Ba₃Mo₂O₇ (I4/mmm, no. 139) was studied in r2SCAN+U, where its heat of formation equals -2.71 eV/atom.
Within DFT (r2SCAN), Ti₄SiN₂ (Cmcm, no. 63) is found to have a heat of formation of -1.43 eV/atom.
TiW₂Al (Fm-3m, no. 225) was studied in DFT (r2SCAN), where its heat of formation equals 0.23 eV/atom.
SrSnAs (P4/nmm, no. 129) was studied in DFT (r2SCAN), where its heat of formation equals -0.89 eV/atom.
Ca2Cu3Mn3Ti2Tc6O24 (R-3) was studied in r2SCAN+U, where its heat of formation equals -2.08 eV/atom.
Within r2SCAN+rVV10, Cu₅Te₂F (P1, no. 1) is found to have a heat of formation of -0.37 eV/atom.
Within r2SCAN+U, SrLa₂MnO₆ (P2₁/c, no. 14) is found to have a heat of formation of -3.12 eV/atom.
PaTe₂ (P-3m1, no. 164) was studied in r2SCAN+rVV10, where its heat of formation equals -0.97 eV/atom.